With r2SCAN+rVV10, we obtain for the reaction H* → H(g) (desorption of a radical) at a surface As adatom on otherwise clean InAs(111)B-2×2 (an adjacent As free of adsorbates, cell area 1.92 nm²) (remark: includes a rearrangement of the surface; the surface rearranged as it relaxed) a length of the As-H bond before it breaks of 1.53 Å.